DFT results

InGaZnO4 (amorphous), metal atom (of those within 4 Å) whose 1s level changes most at interstitial H (charge +1) by HSE06 ΔSCF on r²SCAN geometries (remark: not checked against measurements; a learned potential made the glass; without the cell's charged background, about 0.2 eV higher per unit of positive charge; some sites aren't minima in HSE06; some sites include a lasting rearrangement of the glass) -> Zn 2p core-level shift (CLS) averaged over 27 Zn sites and referenced to the mean Zn binding energy in the defect-free film 0.15 eV, lower end of the range of Zn 2p binding-energy shifts ΔE_b at 27 Zn sites (zero at the Zn mean of the film without defects) -0.46 eV, maximum ΔE_B(Zn 2p) over 27 Zn-occupied sites, referenced to the mean for Zn in the defect-free film 0.71 eV, average Zn 2p chemical shift for zinc bonded to 5 O (9 sites, relative to the mean zinc binding energy in the defect-free film) 0.07 eV
amorphous Ga-Zn-O with Ga:Zn = 1:1, Zn atom (neighbours O at 1.95, 1.95 and 2.04 Å; H at 1.59 Å; nearest metal Zn at 2.98 Å; 1.59 Å from the defect) at interstitial H (charge -1; as H on metal; nearest metals Zn at 1.6 Å, Ga at 2.1 Å, Ga at 2.4 Å, Zn at 3.0 Å and Zn at 3.1 Å) by HSE06 ΔSCF on r²SCAN geometries (remark: not checked against measurements; a learned potential made the glass; usually not the lowest form at this charge; without the cell's charged background, about 0.2 eV higher per unit of positive charge) -> E_B(Zn 2p) − ⟨E_B(Zn 2p, defect-free film)⟩ -0.47 eV
amorphous multicomponent oxide with In, Ga and Zn cations in a mole ratio of 1:1:2, Zn atom (neighbours O at 1.93, 1.99 and 2.02 Å; H at 1.68 Å; nearest metal In at 3.09 Å; 1.68 Å from the defect) at an O vacancy holding one H (charge -1; as H on metal; the missing O was bonded to 2 In and 2 Zn; nearest metals Zn at 1.9 Å, In at 2.1 Å, Zn at 2.7 Å, In at 3.0 Å and Ga at 3.2 Å) by LAK ΔSCF on r²SCAN geometries (remark: not checked against measurements; a learned potential made the glass; metals trap two of the electrons, and in HSE06 such forms are almost never as stable as charge +1; without the cell's charged background, about 0.2 eV higher per unit of positive charge) -> E_B(Zn 2p) − ⟨E_B(Zn 2p, defect-free film)⟩ 0.51 eV
amorphous Ga-Zn-O with Ga:Zn = 1:2, Zn atom (with a share of the trapped electrons; neighbours O at 1.86 and 2.18 Å; nearest metal Ga at 2.42 Å; 2.61 Å from the defect) at interstitial H (charge -1; as a hydroxyl; nearest metals Ga at 2.5 Å, Zn at 2.6 Å, Zn at 2.7 Å, Zn at 2.8 Å and Ga at 2.8 Å) by LAK ΔSCF on r²SCAN geometries (remark: not checked against measurements; a learned potential made the glass; metals trap two of the electrons, and in HSE06 such forms are almost never as stable as charge +1; without the cell's charged background, about 0.2 eV higher per unit of positive charge) -> E_B(Zn 2p) − ⟨E_B(Zn 2p, defect-free film)⟩ 0.55 eV